Simulation summary

Calculations on Ag4TeSe5 (I4/m) with DFT-HSE06 (remark: doubtful: it includes the strain energy of another functional's geometry) yield a heat of formation of -0.03 eV atom⁻¹.

Calculations on BaAgF6 (C2/m) with DFT-PBEsol yield a bulk elastic modulus of 47 GPa.

Calculations on a (110)-oriented Ti4MnRh3 surface (P4/mmm) (4.2 Å thick film) with DFT-PBEsol yield a computed band gap of 0.00 eV.

Calculations on a neutral Cl interstitial in K2NaMnCl6 (I4/m) (30-atom cell) with DFT-r2SCAN yield a computed electronic gap between occupied and empty levels of 0.540 eV.

Calculations on NbPt12Zn3 (P4/mmm) with DFT-r2SCAN yield a unit-cell edge length a of 3.924 Å and a length of lattice vector c of 15.58 Å.

With DFT (LDA), we obtain for a substitutional Ba impurity at the K site in KCuS (P63/mmc) (1/8 substitution) (remark: doubtful: it includes the strain energy of another functional's geometry) a substitutional energy of -0.20 eV.

With B1WC, we obtain for a substitutional Sn impurity at the Ge site in KGeH3 (Pm) (1/6 substitution) a computed largest eigenvalue gap in the neighborhood of the Fermi level of 3.434 eV and a computed electronic gap between occupied and empty levels of 3.434 eV.

With DFT-PBEsol, we obtain for Fe4Rh5Zn (P4/mmm) a N(E) within ~0.2 eV of E_F of 0.723 states/eV per atom, a spin polarization P close to the Fermi level of -62.85 %, a polycrystalline shear modulus in the Voigt-Reuss-Hill approximation of 92.95 GPa, a Hill Young's modulus E_H of 244.7 GPa, an elastic stiffness constant C11 of 297.9 GPa and an elastic stiffness constant C12 of 186.4 GPa.

With WC, we obtain for a substitutional Zr impurity at the La site in LaPd (Pnma) (doped with 25% zirconium) a N(E) within ~0.4 eV of E_F of 0.789 states/eV per atom.

Calculations on La7YCo3 (P3) with DFT-PBEsol yield a N(E) within ~0.4 eV of E_F of 1.183 states/eV per atom.

Calculations on a neutral C-on-P antisite in Nb4AlC2P (P-6m2) (calculated in a cell of 32 atoms) with DFT-r2SCAN yield a N(E) within ~0.4 eV of E_F of 0.373 states/eV per atom.

Calculations on the (100) surface of Ni2AuZn (Pmmn) (8.5 Å film) with DFT (LDA) (remark: doubtful: it includes the strain energy of another functional's geometry) yield a surface energy of 2.16 J/m2.